Simulation summary

compound; symmetry; system; theory; remark; result
amorphous InGaZnO4; -; "O atom (bonded to 2 In and 1 Ga; to 2 In, 1 Ga and 1 Zn without the defect; 3.46 Å from the defect) at interstitial H (charge -1; as a hydroxyl; nearest metals Zn at 2.3 Å, Ga at 2.3 Å, In at 2.6 Å, Ga at 2.7 Å and Ga at 3.2 Å)"; r²SCAN; "not checked against measurements; a learned potential made the glass; it may ionize in a larger cell; metals trap two of the electrons, and in HSE06 such forms are almost never as stable as charge +1; includes a lasting rearrangement of the glass; without the cell's charged background, about 0.2 eV higher per unit of positive charge; with the core hole its sign may differ"; "initial-state O 1s core-level binding energy shift relative to the O average in the defect-free film -0.48 eV; defect-induced initial-state shift in the O 1s binding energy of the same atom -0.39 eV"
Al3Sc; Pm-3m; superlattice intrinsic stacking fault on (111), with a shift of 1/3[-1-12], under 2% tensile biaxial strain in the plane; RPBE on r2SCAN geometries; the same calculation in r2SCAN missed its lab check; fault energy per unit area 125 mJ/m²
β-Si3N4; -; V_N center, most stable configuration of each charge state; r²SCAN; not checked against measurements; "lowest principal value of the force dipole tensor at defect charge q = +1, Fermi level at the top of the valence band (positive when it dilates the crystal) -4.4 eV; middle eigenvalue of the elastic dipole tensor, charge state +1, EF at the valence band maximum (positive for lattice expansion) -4.4 eV; highest elastic dipole principal value for the defect with charge +1, Fermi level at the top of the valence band (expansion positive) -3.3 eV"
Si0.5Ge0.5(100)-(2×1), with one H on each dimer atom; -; "etch step (*Ge)2GeF2 + HF(g) + H2O(g) → (*Ge)GeF3 + *GeH + H2O(g) (HF breaking the Ge-Ge back bond, with H2O as the proton's relay; once the site has reacted with 1 HF), 1.22 nm² cell"; r2SCAN+rVV10; one random arrangement of the alloy; "bond length of the newly formed Ge–F bond in the product state 1.75 angstrom; bond length of the newly formed Ge–H bond in the product state 1.54 angstrom"
bare W(110) versus amorphous Si3N4 with 4.3 NH2 and 4.3 NH per nm²; -; "initial uptake of bis(cyclopentadienyl)dimethylhafnium after the inhibitor acetic acid (100 Pa; a layer with a one-molecule gap in each cell wherever it stays), precursor pressure at the surface 10 Pa"; transition-state theory on optB88-vdW//r2SCAN+rVV10 (no better than guessing on published processes); "r2SCAN+rVV10 missed its lab check on sticking probabilities; first steps on ideal surfaces, not a film's selectivity; one patch of a glass that a learned potential made; the slab has a lower form; this approach missed its lab check on selectivity; uptake on Si3N4 may be too low; uptake on W(110) may be too low"; "log10 of the uptake rate ratio of W(110) to Si3N4 at 150 °C -32.9; log10 of the uptake rate ratio of W(110) to Si3N4 at 250 °C -26.8; log10 of the uptake rate ratio of W(110) to Si3N4 at 350 °C -22.6"
ZB Al0.67Sc0.33N containing 12.5% lanthanum (cation basis); -; fully relaxed, single Al26Sc16La6N48 SQS; r2SCAN+rVV10; -; "mean Bader net atomic charge on aluminum 2.47 e; mean Bader net atomic charge on scandium 1.86 e; mean Bader net atomic charge on lanthanum 1.78 e; mean Bader net atomic charge on nitrogen -2.18 e"
decomposition of chemisorbed or physisorbed N(CH3)2 to surface-bound CH3NCH2 and H on Al/Co-terminated CoAl(110); -; -; harmonic transition-state theory on rev-vdW-DF2; this method missed its lab check on barriers; "log10 of the rate constant of the forward reaction in s⁻¹ at 200 °C 11.0; log10 of the rate constant of the forward reaction in s⁻¹ at 300 °C 11.4; log10 of the rate constant of the forward reaction in s⁻¹ at 400 °C 11.7; common logarithm of the rate constant of the back reaction in s⁻¹ per site, at 300 °C and unit coverages 2.8"
the reaction C2H5* + O* → C2H4* + OH* on Mo(111); -; -; harmonic transition-state theory on RPBE//rev-vdW-DF2; -; "log10 k_fwd (s⁻¹ per site, unit coverages) at 200 °C 5.1; log10 k_fwd (s⁻¹ per site, unit coverages) at 300 °C 6.4; log10 k_fwd (s⁻¹ per site, unit coverages) at 400 °C 7.4; common logarithm of the rate constant of the back reaction in s⁻¹ per site, at 300 °C and unit coverages 7.4"
electron-induced dipolar dissociation of gaseous MoF4Cl into Cl⁻ and MoF4⁺; -; -; CCSD(T)//ωB97X-D3(BJ); "not checked against measurements; some of this molecule's thresholds have a large triples correction"; 0 K thermochemical threshold energy 8.65 eV
near-interface H interstitial at coherently strained Al0.25Ga0.75N on GaN(0001); -; 5.0 Å into the Al0.25Ga0.75N from interface 1, the Ga face, (0001), of GaN against Al0.25Ga0.75N, bonded to 1 N at charge +1, bonded to 1 Al + 2 Ga at charge -1; HSE; one site in one model; "net spin magnetic moment in charge state +1 0.00 Bohr magnetons; shortest interatomic distance from the H atom to a bonded neighbour, N, charge state +1 1.006 angstrom; IAO partial charge on H (charge state +1) 0.25 e"
isolated Zn adatom on clean m-ZrO2(-111); -; -; transition-state theory on rev-vdW-DF2 with r2SCAN+rVV10's prefactor; "the same calculation in r2SCAN+rVV10 missed its lab check on barriers; only a scale, as the barrier is under 3 kT"; "surface-diffusion hop rate per path, lowest-barrier direction, 25 °C 1e+12 s⁻¹; surface-diffusion hop rate per path, lowest-barrier direction, 100 °C 1.8e+12 s⁻¹; surface-diffusion hop rate per path, lowest-barrier direction, 250 °C 3.6e+12 s⁻¹; surface-diffusion hop rate per path, lowest-barrier direction, 400 °C 5.2e+12 s⁻¹"
gas-phase reaction MoO2Br2 + Si(OOH)(OSiH3)3 → MoO2(OOSi(OSiH3)3)Br + HBr; -; "second reactant: a molecular model of a hydroperoxide; surface modeled: silica"; PW6B95-D3(BJ)//ωB97X-D3(BJ); "not checked against measurements; another of the model's groups binds in the highest saddle, which may lie too low"; enthalpy of the singlet transition state relative to the separated reactants at 298 K 28.4 kJ/mol
S-substituted anatase TiO2 (1 S on O sites per 8 formula units); -; stress-free, space group Cm, the ideal anatase cell's axes a ≤ b, single domain at 0 K and fixed strain; DFT-LDA; "the same calculation in r2SCAN+rVV10 missed its lab check; a very soft mode makes the permittivity uncertain along one axis; functionals give different space groups; the cell is polar, so this may be a frozen ferroelectric's response"; "Tr(ε_static)/3 82.1; static dielectric constant along a 39.7; static permittivity in the b direction 178; c-axis static dielectric constant 28.1"
Ge; Fd-3m, cubic; Tl_Ge at the (111) intrinsic stacking fault, in the q = -1 charge state; HSE06 on r2SCAN geometries (VASP); not checked against measurements; segregation energy at the site closest to the fault plane (negative = bound) -0.034 eV
interstitial O2 in a-InGaZnO with In:Ga:Zn = 1:1:4; -; site adjoining a void, optimized at q = 0 to O2 of spin multiplicity 3, one O with a 2.48 Å bond to Zn, the other with no M–O bond; DD-PBE0; "a learned potential made the glass; not checked against measurements, and a related check on crystals missed; one site in one model"; effective correlation energy U_eff 0.18 eV
Mg substituting for one Ir atom at a depth of 4.4 Å in Al/Ir-terminated IrAl(110); -; -; RPBE on rescaled rev-vdW-DF2 geometries; the same calculation in rev-vdW-DF2 missed its lab check on pure metals; substitution energy of Mg for Ir relative to bulk Mg and bulk Ir 1.86 eV
second transition state in the aqueous cleavage of the Si-O bond of SiF3-OH by water; -; "3 further explicit waters, in pure water, associative path; at this point: H transfer"; B3LYP-D4/C-PCM; -; "length of the Si–O bond to the leaving group 1.659 angstrom; modulus of the imaginary frequency ωi 492 1/cm"
gas-phase ion-pair formation e⁻ + Ir(NMe2)3 → Ir(NMe2)2⁺ + NMe2⁻ + e⁻; -; -; r2SCAN-D4//ωB97X-D3(BJ); "not checked against measurements; a ground state's spin is unsure"; 0 K thermochemical threshold energy 9.43 eV
substitutional Si on the Ti site in amorphous Ti47N33O20; -; averaged over the different sites; r²SCAN; "not checked against measurements; a learned potential made the glass; some hops differ from the host atom's; sites were chosen for an easy hop of the host's atom"; "dopant–vacancy pair binding energy, adjacent Ti vacancy, positive if attractive 0.78 eV; vacancy-hop activation energy relative to Ti self-diffusion (migration barrier difference minus binding energy) -0.91 eV"
Hf(NMe2)4 adsorbed on chlorinated rutile TiO2(110), with 2.6 terminal Cl and 2.6 bridging Cl per nm²; -; coverage 0.87 per nm², reacted: its Hf on 2 Cl and 1 O, rearranged, and in the adsorbate 1 Hf-N bond opened and 1 N-N bond formed; r2SCAN+rVV10; "not checked against measurements; electrons probably enter the slab's conduction band, so it's sensitive to the cell and method; depends on the slab's thickness; other products may be lower"; reactive adsorption energy from the gas (negative if exothermic) -2.20 eV
bilayer of MoSSe (S-Mo-Se from the bottom) on MoSSe (Se-Mo-S from the bottom) in AbA BaB stacking; -; registry given bottom first, anions in caps; r2SCAN+rVV10; not checked against measurements; calculated electronic band gap 1.09 eV
gas-phase dissociative ionization e⁻ + OSiMe3 → Si(O)Me2⁺ + CH3 + 2 e⁻; -; parent molecule: trimethylsiloxyl radical; PBE0-D3(BJ)//ωB97X-D3(BJ); not checked against measurements; 0 K thermochemical threshold energy 10.46 eV
amorphous phase of In-Ga-Zn-O with 5:1:3 cation stoichiometry; -; "O atom (bonded to 3 In and 1 Zn; 2.98 Å from the defect) at an O vacancy holding two H (charge 0; as two H on metals; the missing O was bonded to 2 In and 1 Zn; nearest metals In at 2.1 Å, In at 2.1 Å, Zn at 2.2 Å, In at 3.2 Å and Zn at 3.2 Å)"; HSE06 on r2SCAN geometries; "such values missed their lab check; a learned potential made the glass; the sign means little, as η is near 1"; nuclear quadrupole coupling constant C_Q of ¹⁷O 2.14 MHz
AlN (wurtzite), Be content 16.7% and Ge content 16.7% of cation sites; -; fully relaxed, single Al32Be8Ge8N48 SQS; r2SCAN+rVV10; -; "mean Bader net atomic charge on aluminum 2.50 e; mean Bader net atomic charge on beryllium 1.73 e; mean Bader net atomic charge on germanium 2.08 e; mean Bader net atomic charge on nitrogen -2.30 e"